Calculated properties

crystal & system & theory & remark & thermochemical threshold E$_{th}$(0 K) [eV] \\
\hline
gas-phase dissociative electron attachment e⁻ + CoCp(PF3) → CoCp + PF3⁻ & - & ωB97M-V//ωB97X-D3(BJ) & not checked against measurements & 2.03 \\
gas-phase ion-pair formation e⁻ + Sn(tBu)(NMe2)2 → Sn(tBu)(NMe2)⁻ + NMe2⁺ (rearranged) + e⁻ & - & PBE0-D3(BJ)//ωB97X-D3(BJ) & not checked against measurements & 6.38 \\
the gas-phase ion-pair formation e⁻ + TeMe(OSiMe3) → TeMe⁻ + OSiMe3⁺ (rearranged) + e⁻ & - & PBE0-D3(BJ)//ωB97X-D3(BJ) & not checked against measurements & 7.08 \\
gas-phase dissociative ionization e⁻ + La(OH)(OiPr)2 → La(OiPr)2 + OH⁺ + 2 e⁻ & - & ωB97M-V//ωB97X-D3(BJ) & not checked against measurements & 18.18 \\
gas-phase dissociative ionization e⁻ + CrO2(NEtMe)2 → CrO2(NEtMe)⁺ (rearranged) + NEtMe + 2 e⁻ & - & PBE0-D3(BJ)//ωB97X-D3(BJ) & not checked against measurements; the double hybrid and the other functionals disagree; a ground state's spin is unsure & 10.74 \\
gas-phase dissociative ionization e⁻ + Pt(CO)2(thf) → Pt(CO)(thf) + CO⁺ + 2 e⁻ & thf: tetrahydrofuran & PBE0-D3(BJ)//ωB97X-D3(BJ) & not checked against measurements & 14.96 \\
gas-phase dissociative ionization e⁻ + Zr(NMe2)3(OSiH3) → Zr(NMe2)2(OSiH3)⁺ + NMe2 + 2 e⁻ & - & B2GP-PLYP-D3(BJ)//ωB97X-D3(BJ) & not checked against measurements & 9.40 \\
gas-phase dissociative electron attachment e⁻ + BCpMe2 → BCpMe + CH3⁻ & - & ωB97M-V//ωB97X-D3(BJ) & not checked against measurements & 4.02 \\
gas-phase dissociative electron attachment e⁻ + SeMe(NHtBu) → SeMe⁻ + NHtBu & - & r2SCAN-D4//ωB97X-D3(BJ) & not checked against measurements & 0.45 \\
gas-phase ion-pair formation e⁻ + InBr3(OMe2) → InBr2(OMe2)⁺ + Br⁻ + e⁻ & - & CCSD(T)//ωB97X-D3(BJ) & not checked against measurements & 6.92 \\
the gas-phase dissociative ionization e⁻ + Y(OH)(OEt)2 → Y(OEt)2⁺ + OH + 2 e⁻ & - & PBE0-D3(BJ)//ωB97X-D3(BJ) & not checked against measurements & 10.43 \\
gas-phase dissociative ionization e⁻ + CrO2(OH)(OtBu) → CrO2(OH)⁺ + OtBu + 2 e⁻ & - & ωB97M-V//ωB97X-D3(BJ) & not checked against measurements & 13.35 \\